HSE06 ΔSCF on r2SCAN geometries predicts that an In atom (neighbours O at 2.13, 2.16, 2.16, 2.17, 2.25 and 2.27 Å; nearest metal Zn at 3.00 Å; 2.47 Å from the defect) at interstitial H (charge +1; as a hydroxyl; nearest metals Zn at 2.3 Å, Ga at 2.4 Å, In at 2.5 Å, In at 2.8 Å and Zn at 3.0 Å) in amorphous InGaZnO4 (cooled at 3 K/ps) (remark: not checked against measurements; a learned potential made the glass; includes a lasting rearrangement of the glass; without the cell's charged background, about 0.2 eV higher per unit of positive charge) has an In 3d chemical shift in binding energy, referenced to the average of all In sites in the defect-free film of -0.19 eV.

r2SCAN ΔSCF predicts that interstitial hydrogen adjacent to silicon on the indium site in bixbyite indium sesquioxide [#206] (charge +2, on the In site with 6 O at 2.13 to 2.23 Å, atom: In with 6 O at 2.08 to 2.57 Å, 3.8 Å from the defect) (remark: such values missed their lab check, which had only other elements) has an In 3d BE shift referenced to the same crystallographic site in the pristine host of 0.89 eV, an In 3d BE shift referenced to the mean over In sites in the pristine host of 0.90 eV, an initial-state term of ΔE_B(In 3d) (defective minus perfect crystal, same site) of 0.91 eV and a final-state term of the In 3d CLS (referenced to the equivalent site in the defect-free bulk) of -0.02 eV.